## rhombohedral HIrSSe in R3m
MACE-MPA-0 (machine-learned potential) results
remark: without LO-TO splitting
maximum zone-center phonon frequency (no LO-TO splitting): 2180 1/cm

## monoclinic BaH4O2BrCl in Cm
DFT (PBEsol) results
E_form: -1.53 eV per atom

## K2LiAlH6 in Fm-3m, +0.8% biaxial strain in the (001) plane
HSEsol results
calculated bandgap energy: 3.30 eV

## SnMg3SeTe3 in Pmm2
HSE06 hybrid DFT results
calculated bandgap energy: 1.34 eV

## orthorhombic Cs2HgFBr3 in Immm
DFT (PBEsol) results
hole eff. mass (directional harmonic avg.): 0.776 m0
Voigt–Reuss–Hill shear modulus: 5.62 GPa
Hill Young's modulus EH: 15.32 GPa
ν (Hill average): 0.361
longitudinal sound velocity vl (polycrystalline): 2.252 km s⁻¹

## tetragonal La4Cu2O in I4/mmm
DFT (PBEsol) results
D(E) averaged from about 0.2 eV below to about 0.2 eV above EF: 0.811 states/eV per atom
Voigt–Reuss–Hill shear modulus: 22.45 GPa
Hill Young's modulus EH: 60.57 GPa
elastic stiffness coefficient c11: 109.8 GPa
elastic stiffness coefficient c12: 34.85 GPa
elastic stiffness coefficient c13: 52.32 GPa

## monoclinic Co2SbAsO2 in P2_1
DFT (PBEsol) results
calculated lowest direct bandgap: 0.684 eV

## Y2C electride, sheared by +1.5% between the [11-20] and [1-100] axes
HISS results
calculated bandgap energy: 0.00 eV
observed: unstrained Y2C (R-3m): band gap 0 eV (metallic, no gap)

## cubic TiNH in F-43m, at the lattice parameters of ZrNH
r2SCAN meta-GGA results
frequency of the lowest Γ-point optical mode (negative values denote imaginary frequencies): -306.5 1/cm

## HfPt3B in Pm-3m
DFT (PBEsol) results
remark: without LO-TO splitting
maximum zone-center phonon frequency (no LO-TO splitting): 507 1/cm

## tetragonal TaPd in P4/nmm, +3% equibiaxial strain in (001), other strain components zero
PBEsol+SOC results
D(E) averaged from about 0.2 eV below to about 0.2 eV above EF: 0.625 states/eV per atom
avg. Fermi velocity vF: 4.021 10⁵ m/s

## trigonal AsSeCl in P3m1
PET-MAD-S 1.6+D3(BJ) (machine-learned potential) results
remark: without LO-TO splitting
maximum zone-center phonon frequency (no LO-TO splitting): 279 1/cm

## CsRbAu2Te2Se4 in C2
DFT-LDA results
remark: doubtful: it includes the strain energy of another functional's geometry
E_form: -0.38 eV per atom

## Ta2GaC in R3m
HSE06 hybrid DFT results
E_form: -0.65 eV per atom

## tetragonal LaFe2Ge2 in I4/mmm, +1.6% uniaxial strain parallel to [100]
optB86b-vdW results
D(E) averaged from about 0.2 eV below to about 0.2 eV above EF: 0.730 states/eV per atom

## trigonal KLiPdCl6 in P312, (11-20)-plane biaxial strain: -2.4%
DD-RSH-CAM results
calculated lowest direct bandgap: 4.255 eV